Calculations on an AgCoCu(110) slab in I4mm, #107 (3.7 Å film) with PW91 yield a net magnetic moment μ of 0.61 Bohr magnetons per atom.
Calculations on As_Se (site 2 of 4) in ordered Mo₀.₅W₀.₅Se₂ in P3̄m1, #164 (1 in 24) with DFT-LDA (remark: doubtful) yield a net spin magnetic moment per cell of 0.001 μB and a largest on-site spin moment of 0.000 μB.